DFT results

Calculations on the reaction Ge-H* + MoO2Cl2 → Ge-Cl* + MoHO2Cl (ligand's swap with surface hydrogen) on Ge(100) (2×1) surface with two H per dimer, one on each dimer atom (in-plane supercell area 1.28 nm²) with r²SCAN+rVV10 yield a Ge-Cl distance at the transition state (a bond that the reaction forms) of 2.56 Å, a Mo-H distance at the transition state (a bond that the reaction forms) of 1.79 Å, a Ge-H distance at the transition state (a bond that the reaction breaks) of 1.92 Å, a Mo-Cl distance at the transition state (a bond that the reaction breaks) of 2.49 Å and a lower bound on the transition state's imaginary frequency of 84 cm-1.